Simulation summary

Task: estimate the DFT (r2SCAN) result for the (011) facet of CuV2O6 (space group P-1) (remark: perhaps lowered by a distortion).
Answer: surface energy γ 0.49 J/m2

Task: estimate the DFT (r2SCAN) result for the (214) facet of TiNb4Mo3 (space group P4/mmm).
Answer: surface energy γ 2.72 J/m2